DFT results

According to r2SCAN, a Sn dopant on an As site (Sn_As) in As2 B3 Sb1 (I-4m2) (substitution level 1/10) has a substitution energy E_sub of 1.72 eV.

According to PET-MAD-S 1.6 (machine-learned potential), an Al dopant on a Ge site (Al_Ge) in Ge3 Hf5 (P6_3/mcm) (substitution level 1/12) has a substitution energy E_sub of 0.85 eV.

According to HSE06, a Sb dopant on a Ge site (Sb_Ge) in A15 Cr3Ge (substitution level 1/8) has a substitution energy E_sub of 1.47 eV.

At the PBEsol level, a C dopant on a N site (C_N) (next to 4 Sc) in Al1 N2 Sc1 (R3m) (substitution level 1/16) shows a substitution energy E_sub of 4.90 eV.

According to r2SCAN+SOC, a Tl dopant on an Al site (Tl_Al) (4-fold site) in Al3 La2 Pd4 Zn1 (C222) (substitution level 1/9) (remark: doubtful: it includes the strain energy of another functional's geometry) has a substitution energy E_sub of 0.66 eV.

According to PBEsol, Se substituting for P in HfZrAsP (P63mc) (1 in 8) has a substitution energy E_sub of 0.81 eV.

According to r2SCAN+rVV10, a Zr dopant on a Ta site (Zr_Ta) (site 2 of 2) in tantalum(V) nitride (Cmcm) (substitution level 1/18) has a substitution energy E_sub of 0.58 eV.

At the mBEEF level, Pd substituting for V in Y2V2O7 (Fd-3m) (1 in 8) (remark: doubtful: it includes the strain energy of another functional's geometry) shows a substitution energy E_sub of 5.38 eV.